First-principles data

Al (aluminum) in Fm-3m, vacancy-mediated migration of Co, substitutional on the Al site, paired with V_Al | DFT (r2SCAN) (remark: not checked against measurements) | migration barrier (in all three dimensions): 1.32 eV | top of the highest hop in which the guest moves (above the lowest guest-vacancy pair): 1.32 eV | solute-vacancy binding energy (positive if they attract): -0.02 eV
AlN(10-10) passivated with one OH group on every outermost Al and one H atom on every outermost N, band of the Al-O stretch of OH bonded to Al (2 modes per cell) at the reacting site after the step O-H* + HfCl4 → O-HfCl3* + HCl, supercell cross-section 0.9 nm² | r2SCAN+rVV10 (remark: the product may have lower forms) | harmonic wavenumber (intensity-weighted mean): 824 cm-1 | harmonic wavenumber with D in place of H: 807 cm-1
N on O's site near the interface of amorphous SiO2 on amorphous InGaZnO4, 5.5 Å into the amorphous SiO2 from interface 1, at a site bonded to 2 Si | TASK (remark: one site in one model; the same calculation in HSE06 missed its lab check) | transition level above valence band of amorphous InGaZnO4 (0/-1): 1.96 eV
HfC (hafnium carbide) in Fm-3m, vacancy-mediated migration of Si, Hf-site species + V_Hf pair, chemical-potential range cut off by elemental precipitation or spontaneous vacancies, stability against other compounds not imposed | RPBE on r2SCAN geometries (remark: the same calculation in r2SCAN missed its lab check; a lower path may be missing; diffusion in real samples may be far faster) | activation energy of diffusion with equilibrium vacancies (Hf-rich): 9.51 eV | activation energy of diffusion with equilibrium vacancies (C-rich): 8.38 eV
CoCl2(10-14) carrying one additional CoCl2 formula unit, reaction Co* + Cl* + Hhfac(g) → Co(hfac)* + HCl(g) at the added Co atom (originally bonded to 4 Cl), 1.49 nm^2 surface supercell | rev-vdW-DF2//r2SCAN+rVV10 (remark: not checked against measurements) | reaction energy of the ligand's uptake: -0.45 eV
interstitial H in amorphous In-Sn-Zn oxide (In:Sn:Zn = 3:1:2), charge -1, with H bonded to Zn at 1.67 Å, Zn at 1.74 Å, and 2.71 Å from the nearest O | DFT (r2SCAN) (remark: a learned potential made the glass; this method's wavenumbers just missed their lab check) | highest harmonic wavenumber of H: 1389 cm-1 | Bader charge of H: -0.42 e
gaseous ZrH2F2, name: difluorodihydridozirconium | binary-encounter-Bethe (BEB) theory on G0W0 levels//ωB97X-D3(BJ) (remark: not checked against measurements) | total electron-impact ionization cross section at 12 eV: 0.108 Å² | total electron-impact ionization cross section at 15 eV: 0.835 Å² | total electron-impact ionization cross section at 20 eV: 2.44 Å² | total electron-impact ionization cross section at 30 eV: 4.70 Å² | total electron-impact ionization cross section at 50 eV: 6.64 Å² | total electron-impact ionization cross section at 70 eV: 7.30 Å²
ferroelectric orthorhombic hafnium oxide, N substitutional on O next to an Al substitutional on Hf, charge -1, spin 1/2, on the O site with 3 Hf at a mean 2.10 Å, about C1 symmetry, nucleus: O with 3 Hf at 2.04 to 2.14 Å, 2.88 Å from the atom with the most spin | hybrid DFT (HSE06) (remark: the electron may be partly the host's own) | isotropic ¹⁷O hyperfine coupling a: -7.78 MHz | axial ¹⁷O hyperfine coupling b (A∥ = a + 2b): -3.23 MHz | quadrupole coupling eQVzz/h of ¹⁷O: 1.94 MHz | field-gradient asymmetry η: 0.76 | net spin on the atom (in its Voronoi cell): 0.018 electrons | net s spin on the atom (in its PAW sphere): 0.001 electrons